Calculated properties

When the amorphous Al2O3/bixbyite In2O3(001) interface with one nearby In atom replaced by Zn (3.9 Å from interface 1, on the bixbyite In2O3 side) is calculated with TASK (remark: one site in one model; the same calculation in HSE06 missed its lab check), the transition level above valence band of bixbyite In2O3 (+1/-1) is 0.04 eV.
When the jump of one host Mo atom into a neighboring Mo vacancy in intermetallic Mo3Al in Pm-3n, no. 223 (jump distance 2.47 Å, fractional displacement (0.5, 0, 0)) is calculated with PBEsol + a wind-force scattering model (remark: the same calculation in r2SCAN missed its lab check; the calculated sign isn't robust; its sign is often wrong in transition metals), the electron-wind coefficient K, the wind's effective charge times the resistivity (negative if pushed along the electron flow) (current along the jump) is -90 μΩ cm.
We ran RPBE on the nickel self-interstitial (Ni_i) in trinickel silicide (Ni3Si) in Pm-3m, no. 221 (remark: the same calculation in r2SCAN missed its lab check on diffusion in compounds; uses lower magnetic states in which it wasn't relaxed) and found that its migration barrier is 0.18 eV and its activation energy of diffusion, formation plus migration (stoichiometric crystal at 300 °C) is 3.24 eV.
We ran r2SCAN ΔSCF on r2SCAN+rVV10 geometries on a C atom (bonded to 2 H and 2 C; C-C 1.51 to 1.53 Å) of intact adsorbed BuOH on dehydrated amorphous SiO2 surface exposing strained silicon atoms and bearing 1.4 free OH groups per square nanometer (θ = 0.69 nm⁻²) (remark: not checked against measurements; one small patch, and a learned potential made the glass; the surface is metastable, as it has a lower form) and found that its core-level C 1s binding-energy shift (relative to C bonded to 2 H and 2 C in gaseous BuOH, 1.51 and 1.52 Å from its heavy neighbours) is 1.00 eV, its initial-state part of the C 1s shift (relative to C bonded to 2 H and 2 C in gaseous BuOH, 1.51 and 1.52 Å from its heavy neighbours) is 1.70 eV and its final-state (screening) part of the C 1s shift (relative to C bonded to 2 H and 2 C in gaseous BuOH, 1.51 and 1.52 Å from its heavy neighbours) is -0.70 eV.
When the etch step (*Si)3Si• + CHF3(g) → (*Si)3SiF + CHF2(g) (the dangling bond taking F from CHF3) on Si(111) covered by 1 ML F (one per top Si atom) (cell area 1.15 nm²) is calculated with transition-state theory on RPBE//r2SCAN+rVV10 (remark: r2SCAN+rVV10 missed its lab check on barriers; semilocal DFT tends to lower or remove radicals' barriers), the log10 of the rate of crossing the barrier in s⁻¹ (from the gas at 1 Torr, per free site, 25 °C) is -13.1, the log10 of the rate of crossing the barrier in s⁻¹ (from the gas at 1 Torr, per free site, 250 °C) is -6.2 and the log10 of the rate of crossing the barrier in s⁻¹ (from the gas at 1 Torr, per free site, 600 °C) is -2.3.
When the reaction In(NCO)2(g) → In(NCO)(g) + NCO(g) is calculated with r2SCAN-D4//ωB97X-D3(BJ) (remark: not checked against measurements), the bond dissociation energy at 0 K is 1.82 eV.
When interstitial H near the interface of Si4O5N2 on Si(001) (1.3 Å into the Si from interface 1, bonded to 1 Si at charge +1, bonded to 1 Si at charge -1, Fermi level at the VBM of Si, against H2 molecules) is calculated with HSE06 (remark: one site in one model; includes a wider rearrangement of the stack; its depth differs with its charge; not checked against measurements), the formation energy (charge +1) is -0.14 eV.
We ran PBEsol on the band of the antisymmetric Mo-O stretch of O bonded to Mo (one mode per cell) at the reacting site after the step C-H* + MoO2Cl2 → C-MoO2Cl* + HCl on diamond (111) face with all top-layer carbon atoms singly terminated by hydrogen (simulation cell of 0.9 nm²) (remark: the product may have lower forms) and found that its harmonic wavenumber is 965 cm-1.